crystal; system; functional; remark; result
Si3H; Al substituting for Si (site 2 of 3) in a sheet, 1 in 24; GGA-PBEsol; -; substitution energy 1.06 eV
SnPd₂Li; (110)-oriented film, approximately 9 Å thick, with Hf on the outermost Sn sites; r²SCAN; doubtful; density of states within about 0.2 eV of the Fermi level 0.461 states/eV per atom